Computed values

Q: What does PBEsol ΔSCF on r2SCAN+rVV10 geometries give for a C atom (in C7H10HfN; bonded to H, 2 C and Hf; one of 5 alike) of the adsorbed product of the step O-Hf(C5H5)(NMe2)2* → O-Hf(C5H5)(NMeCH2)* + HNMe2 (earlier: HfCp(NMe2)3 binds at O-H and loses NMe2 as HNMe2) on OH-terminated α-cristobalite SiO₂(101) bearing 4.9 single Si–OH groups per square nanometer (adsorbed at an areal density of 0.61/nm²) (remark: its lab check passed, but had no case like this; the product may have lower forms)?
A: The C 1s BE (vs. E_vac of the adsorbate-free surface, one-point calibration to experiment) is 289.91 eV.